Computed values

r2SCAN+rVV10 gives monoclinic Ir3 Pd1 Se8 (C2/m, no. 12) a states at the Fermi level per eV per atom of its element (Pd 4d) of 0.12, a states at the Fermi level per eV per atom of its element (Ir 5d) of 0.66 and a states at the Fermi level per eV per atom of its element (Se 4p) of 0.37.
r2SCAN+rVV10 gives hexagonal Bi2Ge2Te5 (P-3m1) a states at the Fermi level per eV per atom of its element (Bi 6s) of 0.00, a states at the Fermi level per eV per atom of its element (Bi 6p) of 0.11, a states at the Fermi level per eV per atom of its element (Ge 4s) of 0.011, a states at the Fermi level per eV per atom of its element (Ge 4p) of 0.033, a states at the Fermi level per eV per atom of its element (Te 5s) of 0.010 and a states at the Fermi level per eV per atom of its element (Te 5p) of 0.032.
DFT-r2SCAN predicts that tetragonal Ga3 Mn1 Ru4 (I4/mmm, no. 139) has a states at the Fermi level per eV per atom of its element (Mn 3d) of 0.31, a states at the Fermi level per eV per atom of its element (Ru 4d) of 1.17, a states at the Fermi level per eV per atom of its element (Ga 4s) of 0.016 and a states at the Fermi level per eV per atom of its element (Ga 4p) of 0.11.
DFT-r2SCAN gives Ti3NiIr2ZnAl2 (Amm2) a states at the Fermi level per eV per atom of its element (Ti 3d) of 0.69, a states at the Fermi level per eV per atom of its element (Ni 3d) of 0.49, a states at the Fermi level per eV per atom of its element (Ir 5d) of 0.25, a states at the Fermi level per eV per atom of its element (Zn 3d) of 0.010 and a states at the Fermi level per eV per atom of its element (Al 3p) of 0.39.
DFT-r2SCAN predicts that tetragonal Mn1 Sn2 (I4/mcm, no. 140) has a states at the Fermi level per eV per atom of its element (Mn 3d) of 0.49, a states at the Fermi level per eV per atom of its element (Sn 5s) of 0.055 and a states at the Fermi level per eV per atom of its element (Sn 5p) of 0.29.
r2SCAN+rVV10 gives Y6Ge2SbSe3 (C2/m) a states at the Fermi level per eV per atom of its element (Y 4d) of 0.28, a states at the Fermi level per eV per atom of its element (Ge 4s) of 0.001, a states at the Fermi level per eV per atom of its element (Ge 4p) of 0.080, a states at the Fermi level per eV per atom of its element (Sb 5s) of 0.001, a states at the Fermi level per eV per atom of its element (Sb 5p) of 0.070 and a states at the Fermi level per eV per atom of its element (Se 4p) of 0.038.
DFT-r2SCAN gives tetragonal Ba2 Ga4 Ge1 In3 (P-4m2, no. 115) a states at the Fermi level per eV per atom of its element (Ba 5d) of 0.19, a states at the Fermi level per eV per atom of its element (In 5s) of 0.027, a states at the Fermi level per eV per atom of its element (In 5p) of 0.21, a states at the Fermi level per eV per atom of its element (Ga 4s) of 0.054, a states at the Fermi level per eV per atom of its element (Ga 4p) of 0.24 and a states at the Fermi level per eV per atom of its element (Ge 4s) of 0.080.
DFT-r2SCAN predicts that orthorhombic Ag2 Al1 Ba6 (Immm, no. 71) has a states at the Fermi level per eV per atom of its element (Ba 5d) of 0.74, a states at the Fermi level per eV per atom of its element (Ag 4d) of 0.022 and a states at the Fermi level per eV per atom of its element (Al 3p) of 0.88.
DFT-r2SCAN predicts that tetragonal Ru3 Sc1 Zr2 (P4/mmm, no. 123) has a states at the Fermi level per eV per atom of its element (Sc 3d) of 0.24, a states at the Fermi level per eV per atom of its element (Zr 4d) of 0.22 and a states at the Fermi level per eV per atom of its element (Ru 4d) of 0.20.
DFT-r2SCAN predicts that tetragonal Cr3 Ni12 Ti1 (P4/mmm, no. 123) has a states at the Fermi level per eV per atom of its element (Ti 3d) of 0.20, a states at the Fermi level per eV per atom of its element (Cr 3d) of 1.15 and a states at the Fermi level per eV per atom of its element (Ni 3d) of 0.74.
DFT-r2SCAN predicts that orthorhombic As1 Ba1 P1 Pd3 (Cmcm, no. 63) has a states at the Fermi level per eV per atom of its element (Ba 5d) of 0.36, a states at the Fermi level per eV per atom of its element (Pd 4d) of 0.27, a states at the Fermi level per eV per atom of its element (As 4s) of 0.098, a states at the Fermi level per eV per atom of its element (As 4p) of 0.35 and a states at the Fermi level per eV per atom of its element (P 3p) of 0.60.
DFT-r2SCAN gives monoclinic Ga1 In3 Sn1 (P21/m, no. 11) a states at the Fermi level per eV per atom of its element (In 5s) of 0.13, a states at the Fermi level per eV per atom of its element (In 5p) of 0.24, a states at the Fermi level per eV per atom of its element (Ga 4s) of 0.076, a states at the Fermi level per eV per atom of its element (Ga 4p) of 0.27, a states at the Fermi level per eV per atom of its element (Sn 5s) of 0.068 and a states at the Fermi level per eV per atom of its element (Sn 5p) of 0.35.
DFT-r2SCAN gives SrCuGa3 (I4mm) a states at the Fermi level per eV per atom of its element (Sr 4d) of 0.34, a states at the Fermi level per eV per atom of its element (Cu 3d) of 0.097, a states at the Fermi level per eV per atom of its element (Ga 4s) of 0.055 and a states at the Fermi level per eV per atom of its element (Ga 4p) of 0.31.
DFT-r2SCAN gives Ca2Pd3AuGa4 (P-4m2) a states at the Fermi level per eV per atom of its element (Ca 3d) of 0.46, a states at the Fermi level per eV per atom of its element (Pd 4d) of 0.25, a states at the Fermi level per eV per atom of its element (Au 5d) of 0.13, a states at the Fermi level per eV per atom of its element (Ga 4s) of 0.075 and a states at the Fermi level per eV per atom of its element (Ga 4p) of 0.61.
DFT-r2SCAN predicts that Hf8C2O (C2/m) has a states at the Fermi level per eV per atom of its element (Hf 5d) of 0.43, a states at the Fermi level per eV per atom of its element (C 2p) of 0.079 and a states at the Fermi level per eV per atom of its element (O 2p) of 0.029.
DFT-r2SCAN gives orthorhombic Ag1 F5 Pd1 Rb1 (Imma, no. 74) a states at the Fermi level per eV per atom of its element (Ag 4d) of 0.72, a states at the Fermi level per eV per atom of its element (Pd 4d) of 0.51 and a states at the Fermi level per eV per atom of its element (F 2p) of 0.11.
r2SCAN+rVV10 gives Bi2Cu2ScO4Te2 (I4/mmm) a states at the Fermi level per eV per atom of its element (Bi 6s) of 0.018, a states at the Fermi level per eV per atom of its element (Bi 6p) of 0.038, a states at the Fermi level per eV per atom of its element (Cu 3d) of 0.18, a states at the Fermi level per eV per atom of its element (Sc 3d) of 0.008, a states at the Fermi level per eV per atom of its element (O 2p) of 0.017 and a states at the Fermi level per eV per atom of its element (Te 5s) of 0.015.
DFT-r2SCAN predicts that tetragonal C2 Si1 V5 (I4/mcm, no. 140) has a states at the Fermi level per eV per atom of its element (V 3d) of 0.56, a states at the Fermi level per eV per atom of its element (Si 3p) of 0.044 and a states at the Fermi level per eV per atom of its element (C 2p) of 0.086.
DFT-r2SCAN gives orthorhombic Au1 Ca1 Zn4 (Cmcm, no. 63) a states at the Fermi level per eV per atom of its element (Ca 3d) of 0.71, a states at the Fermi level per eV per atom of its element (Au 5d) of 0.055 and a states at the Fermi level per eV per atom of its element (Zn 3d) of 0.006.
DFT-r2SCAN predicts that tetragonal Ba5 Ga2 In1 (I4/mcm, no. 140) has a states at the Fermi level per eV per atom of its element (Ba 5d) of 0.80, a states at the Fermi level per eV per atom of its element (In 5s) of 0.016, a states at the Fermi level per eV per atom of its element (In 5p) of 1.72, a states at the Fermi level per eV per atom of its element (Ga 4s) of 0.012 and a states at the Fermi level per eV per atom of its element (Ga 4p) of 0.83.
DFT-r2SCAN gives orthorhombic Cr2 Ir3 V1 (Cmmm, no. 65) a states at the Fermi level per eV per atom of its element (V 3d) of 0.70, a states at the Fermi level per eV per atom of its element (Cr 3d) of 0.61 and a states at the Fermi level per eV per atom of its element (Ir 5d) of 0.44.
DFT-r2SCAN predicts that Mg7Ag2Ga (P3m1) has a states at the Fermi level per eV per atom of its element (Ag 4d) of 0.019, a states at the Fermi level per eV per atom of its element (Ga 4s) of 0.038 and a states at the Fermi level per eV per atom of its element (Ga 4p) of 0.53.
DFT-r2SCAN predicts that tetragonal Ag4 Al3 Ba2 Mg1 (P-4m2, no. 115) has a states at the Fermi level per eV per atom of its element (Ba 5d) of 1.02, a states at the Fermi level per eV per atom of its element (Ag 4d) of 0.079 and a states at the Fermi level per eV per atom of its element (Al 3p) of 1.24.
DFT-r2SCAN predicts that tetragonal Cu1 Fe1 Zn1 (I4mm, no. 107) has a states at the Fermi level per eV per atom of its element (Fe 3d) of 0.69, a states at the Fermi level per eV per atom of its element (Cu 3d) of 0.11 and a states at the Fermi level per eV per atom of its element (Zn 3d) of 0.010.
DFT-r2SCAN gives tetragonal Ge2 Ti1 Y2 (P4/mbm, no. 127) a states at the Fermi level per eV per atom of its element (Y 4d) of 0.43, a states at the Fermi level per eV per atom of its element (Ti 3d) of 0.95, a states at the Fermi level per eV per atom of its element (Ge 4s) of 0.004 and a states at the Fermi level per eV per atom of its element (Ge 4p) of 0.10.
DFT-r2SCAN predicts that La3Ge3Si (Imm2) has a states at the Fermi level per eV per atom of its element (La 5d) of 0.62, a states at the Fermi level per eV per atom of its element (La 4f) of 0.094, a states at the Fermi level per eV per atom of its element (Ge 4s) of 0.030, a states at the Fermi level per eV per atom of its element (Ge 4p) of 0.27 and a states at the Fermi level per eV per atom of its element (Si 3p) of 0.21.
DFT-r2SCAN gives orthorhombic Ag1 Ga3 Ti2 (Imm2, no. 44) a states at the Fermi level per eV per atom of its element (Ti 3d) of 0.78, a states at the Fermi level per eV per atom of its element (Ag 4d) of 0.057, a states at the Fermi level per eV per atom of its element (Ga 4s) of 0.010 and a states at the Fermi level per eV per atom of its element (Ga 4p) of 0.084.
DFT-r2SCAN predicts that orthorhombic Ag3 In1 Zn2 (Pmmn, no. 59) has a states at the Fermi level per eV per atom of its element (Ag 4d) of 0.036, a states at the Fermi level per eV per atom of its element (Zn 3d) of 0.006, a states at the Fermi level per eV per atom of its element (In 5s) of 0.080 and a states at the Fermi level per eV per atom of its element (In 5p) of 0.39.
DFT-r2SCAN gives tetragonal Cu2 Te1 Y5 (I4/mcm, no. 140) a states at the Fermi level per eV per atom of its element (Y 4d) of 0.71, a states at the Fermi level per eV per atom of its element (Cu 3d) of 0.067, a states at the Fermi level per eV per atom of its element (Te 5s) of 0.006 and a states at the Fermi level per eV per atom of its element (Te 5p) of 0.043.
DFT-r2SCAN predicts that monoclinic Ir8 Ni2 V1 (C2/m, no. 12) has a states at the Fermi level per eV per atom of its element (V 3d) of 0.78, a states at the Fermi level per eV per atom of its element (Ni 3d) of 1.20 and a states at the Fermi level per eV per atom of its element (Ir 5d) of 0.77.
DFT-r2SCAN predicts that tetragonal Ag2 Sr1 Y2 (P4/mbm, no. 127) has a states at the Fermi level per eV per atom of its element (Sr 4d) of 0.92, a states at the Fermi level per eV per atom of its element (Y 4d) of 1.52 and a states at the Fermi level per eV per atom of its element (Ag 4d) of 0.044.
DFT-r2SCAN gives Sc4PtAl3 (P4/mmm) a states at the Fermi level per eV per atom of its element (Sc 3d) of 0.46, a states at the Fermi level per eV per atom of its element (Pt 5d) of 0.21 and a states at the Fermi level per eV per atom of its element (Al 3p) of 0.13.